## Mo2ReS4SeTe in Cm
HSE06+D3(BJ) results
remark: doubtful: it includes the strain energy of another functional's geometry
energy of mixing from Mo3S4SeTe and Re3S4SeTe in the Cm structure: 39.17 meV/atom